Calculated properties

[r2SCAN+rVV10] C24H22N2O22V2 in P-1, No. 2: hull distance = 129 meV/atom, E_coh per atom = 5.23 eV/atom, ρ = 1.92 g cm⁻³
[r2SCAN+rVV10] RbCe2SbS8 in Cm: mean Bader charge on rubidium atoms = 0.82 e, mean Bader charge on cerium atoms = 1.93 e, mean Bader charge on antimony atoms = 1.26 e, mean Bader charge on sulfur atoms = -0.74 e
[r2SCAN+U+rVV10] InSnVF6 in P1: effective hole mass 14° away from the [01−1] direction = 2.3 m_0, effective hole mass 20° away from the [011] direction = 6.1 m_0, mh at 21° to [100] = 11 m_0
[r2SCAN+rVV10] C17H18BrO2P in P-1, No. 2: mean Bader charge on carbon atoms = -0.12 e, mean Bader charge on hydrogen atoms = 0.09 e, mean Bader charge on phosphorus atoms = 3.21 e, mean Bader charge on oxygen atoms = -1.34 e, mean Bader charge on bromine atoms = -0.10 e